First-principles data

| formula | system | method | max. power factor/τ (T = 300 K) [×10¹⁰ W/(m K² s)] | max. power factor/τ (T = 600 K) [×10¹⁰ W/(m K² s)] | max. power factor/τ (T = 900 K) [×10¹⁰ W/(m K² s)] |
|---|---|---|---|---|---|
| double perovskite NdO6Sr2Ta | mobile electrons | hybrid DFT (HSE06) | 17 | 43 | 68 |